DFT results

Cl6 Te1 Tl2 (Fm-3m, cubic); DD-r2SCANH with spin-orbit coupling; difference between the lowest direct and fundamental band gaps (E_dir − Eg) in DD-r2SCANH: 0.27 eV
Cs3 Ni2 O5 (C2/m, monoclinic); r2SCAN+U; largest atomic magnetic moment: 1.81 μ_B; spontaneous magnetization: 0.00 T; ferromagnetic stabilization energy relative to the lowest competing magnetic order: -49 meV per magnetic atom